When Ir(hfac)(CO)2 adsorbed on Ir(211) precovered with 5.5 O per nm² (1.82 nm² cell, hfac: hexafluoroacetylacetonate) is calculated with optB88-vdW//rev-vdW-DF2 (remark: the same calculation in rev-vdW-DF2 missed its lab check on clean surfaces; the layer rearranges into a higher form than its reference, and a lower one may exist; the search may have missed a lower arrangement of the layer), the energy of adsorption (negative = exothermic) is -1.63 eV.
We ran RPBE//rev-vdW-DF2 on NH3 adsorbed on Ru(0001) with a precoverage of 5.9 C2H5 nm⁻² (1.02 nm² cell) (remark: the same calculation in rev-vdW-DF2 missed its lab check on clean surfaces) and found that its energy of adsorption (negative = exothermic) is 0.19 eV and its shift in adsorption energy vs. the clean surface (positive if weaker) is 0.84 eV.
We ran ωB97M-V//r2SCAN+rVV10 on SiH2I2 on clean MgO(100) (coverage 0.71 per nm², intact) (remark: not checked against measurements) and found that its adsorption energy, defined as E(adsorbate/surface) − E(surface) − E(free adsorbate) is -1.45 eV.
When pyridine adsorbed on hydroxylated α-Al2O3(0001), with 5.1 terminal OH and 5.1 bridging OH per nm² (coverage 0.73 per nm², intact) is calculated with ωB97M-V//r2SCAN+rVV10 (remark: not checked against measurements; a bond of the surface opens), the adsorption energy, defined as E(adsorbate/surface) − E(surface) − E(free adsorbate) is -1.40 eV.
We ran ωB97M-V//r2SCAN+rVV10 on BCl3/GaN(10-10) with Ga–F capping on every top Ga and N–H capping on every top N (coverage 1.01 per nm², intact) (remark: not checked against measurements; at best metastable, as a reacted form is lower in r2SCAN+rVV10) and found that its adsorption energy, defined as E(adsorbate/surface) − E(surface) − E(free adsorbate) is -0.57 eV.
We ran r2SCAN+rVV10//rev-vdW-DF2 on AlH(CH3)2 on CH3-covered, Al-terminated RuAl(100) (CH3 coverage 6.5 nm⁻²) (1.07 nm² cell) (remark: the same calculation in rev-vdW-DF2 missed its lab check on clean surfaces) and found that its energy of adsorption (negative = exothermic) is -1.59 eV and its shift in adsorption energy vs. the clean surface (positive if weaker) is 0.65 eV.
When SiH(NMe2)3 adsorbed on hydroxylated wurtzite ZnO(0001), with 5.6 bridging OH per nm² (coverage 0.92 per nm², intact) is calculated with ωB97M-V//r2SCAN+rVV10 (remark: not checked against measurements; the slab has an unscreened polarization field; a bond of the surface opens), the adsorption energy, defined as E(adsorbate/surface) − E(surface) − E(free adsorbate) is -1.74 eV.
When the HF adsorbate on a tetragonal MoSi2(112) slab with Si termination and a pre-existing F adlayer of 9.7 atoms nm⁻² (1.24 nm² cell) is calculated with r2SCAN+rVV10//rev-vdW-DF2 (remark: the same calculation in rev-vdW-DF2 missed its lab check on clean surfaces; the surface itself rearranges; may include a further rebuilding of the surface), the energy of adsorption (negative = exothermic) is -0.37 eV and the shift in adsorption energy vs. the clean surface (positive if weaker) is -0.06 eV.
When Co(CO)3(NO) adsorbed on the mixed aluminum/cobalt-terminated (110) face of CoAl already covered with 4.4 CH3 species per square nanometer (0.91 nm² cell) is calculated with r2SCAN+rVV10//rev-vdW-DF2 (remark: the same calculation in rev-vdW-DF2 missed its lab check on clean surfaces; the layer rearranges into a higher form than its reference, and a lower one may exist; the slab's lower magnetic state isn't used), the energy of adsorption (negative = exothermic) is -2.80 eV.
We ran RPBE//rev-vdW-DF2 on RhH(CO)4 adsorbed on Rh(111) precovered with 7.9 O per nm² (1.01 nm² cell) (remark: the same calculation in rev-vdW-DF2 missed its lab check on clean surfaces; a ligand is bound by another atom than usual; the layer rearranges into a higher form than its reference, and a lower one may exist; an adsorbed state may be short-lived; it may split as it lands; the search may have missed a lower arrangement of the layer) and found that its energy of adsorption (negative = exothermic) is 0.39 eV.
We ran rev-vdW-DF2 on SiHCl3 on tetragonal WSi2(112), Si-terminated, precovered with CH3 (4.8 nm⁻²) (1.24 nm² cell) (remark: this method missed its lab check on clean surfaces) and found that its energy of adsorption (negative = exothermic) is -0.27 eV and its shift in adsorption energy vs. the clean surface (positive if weaker) is 0.13 eV.
When Al(MeCp)Cl2 adsorbed on Al-terminated D023-ZrAl3(110) is calculated with r2SCAN+rVV10//rev-vdW-DF2 (remark: the same calculation in rev-vdW-DF2 missed its lab check), the energy of adsorption (negative = exothermic) is -2.36 eV and the formation energy taking Al(s), CH4(g), HCl(g) and H2(g) as the reference states is 2.38 eV.